Calculated properties

Formula  Space group  System  Theory  Result
Ba2Ga  #62  (110) slab  r2SCAN+rVV10  vacuum work function 2.35 eV
BaAu2GeSe4  #23  -  r2SCAN+rVV10  energy cost of the most favourable interchange of two atoms of different species 1.25 eV